DFT results

Crystal & Case & Theory & Remark & XPS chemical shift ΔE$_{b}$ of the In 3d level relative to its mean in the defect-free film [eV] \\
\hline
amorphous InGaZnO4 & In atom (with a share of the trapped electrons; neighbours O at 2.14, 2.22, 2.24, 2.41 and 2.47 Å; nearest metal Zn at 2.61 Å; 2.01 Å from the defect) at an O vacancy holding one H (charge -1; as H on metal; the missing O was bonded to 3 In and 1 Zn; nearest metals Zn at 1.7 Å, In at 2.0 Å, In at 2.3 Å, In at 2.3 Å and Zn at 3.0 Å) & r2SCAN ΔSCF & not checked against measurements; a learned potential made the glass; it may ionize in a larger cell; metals trap two of the electrons, and in HSE06 such forms are almost never as stable as charge +1; without the cell's charged background, about 0.2 eV higher per unit of positive charge & -0.76 \\